Simulation summary

At the r2SCAN molecular dynamics level, the recoil ejection of O from the surface of bare α-Al2O3(0001) (kick 50° from the outward normal at a random open azimuth to the O atom, which has 3 O-Al bonds to the surface and lies 0.14 Å below the highest atom, 1.37 nm² cell at 0 K, one trajectory after a recoil of 15.08 eV) shows a magnetisation integrated within the O's atomic spheres at t = 52.49 fs of 1.28 Bohr magnetons, a magnetisation integrated within the O's atomic spheres at t = 61.26 fs of 1.31 Bohr magnetons and a magnetisation integrated within the O's atomic spheres at t = 71.9 fs of 1.32 Bohr magnetons.
According to r2SCAN molecular dynamics, the recoil ejection of O from the surface of initially bare TiN(100), then modified (added O: 8.4 per nm²) (kick along the outward normal to the O atom, which has 2 O-Ti bonds to the surface and is outermost, 0.71 nm² cell at 0 K, one trajectory after a recoil of 11.04 eV) has a magnetisation integrated within the O's atomic spheres at t = 51.16 fs of 1.23 Bohr magnetons and a magnetisation integrated within the O's atomic spheres at t = 62.3 fs of 1.29 Bohr magnetons.
According to r2SCAN molecular dynamics, the recoil ejection of O from the surface of pristine (-111) facet of m-HfO2 (single trajectory, O bonded to 4 Hf atoms of the slab and 1.94 Å lower than the highest atom, given 13.7 eV of kinetic energy along the outward normal, 1.31 nm² supercell, T = 0 K) has a magnetisation integrated within the O's atomic spheres at t = 41.61 fs of 1.03 Bohr magnetons, a magnetisation integrated within the O's atomic spheres at t = 51.84 fs of 1.07 Bohr magnetons, a magnetisation integrated within the O's atomic spheres at t = 63.24 fs of 1.15 Bohr magnetons and a magnetisation integrated within the O's atomic spheres at t = 75.54 fs of 1.27 Bohr magnetons.